Calculated properties

HLE17 predicts that a (010)-oriented Mg2CdS3 surface (space group Fdd2, orthorhombic) (12.1 Å thick film) has a calculated electronic band gap of 3.44 eV.

HISS predicts that the (010) surface of CoPt2Ni3 (space group Cm) (3.9 Å film) has a calculated electronic band gap of 0.00 eV.

HISS gives the (100) surface of Ba2CrO3F (space group P4/nmm) (9.8 Å film) a calculated electronic band gap of 3.06 eV.

MS-PBEl predicts that a (110)-oriented TiIrZnGa surface (space group F-43m, cubic) (10.8 Å thick film) has a calculated electronic band gap of 0.00 eV.

DFT (r2SCAN) gives a (110)-oriented AuAg4 surface (space group I4/mmm, tetragonal) (6.1 Å thick film) a calculated electronic band gap of 0.00 eV.

HSE12 gives L12 Ni3Ge (space group Pm-3m) a calculated electronic band gap of 0.00 eV.

sX-LDA predicts that a (10-10)-oriented K2Mg2Si2O7 surface (space group P-31m, trigonal) (4.4 Å thick film) has a calculated electronic band gap of 4.17 eV.

DFT-PBEsol predicts that SrAuBiSe3 (space group P2_1/m, monoclinic) has a calculated electronic band gap of 0.00 eV.